CuAu-ordered Ga2SbAs (P-4m2)
functional: PET-OMat-S (machine-learned potential)
mixing energy relative to GaAs and GaSb in the F-43m structure: 26.77 meV per atom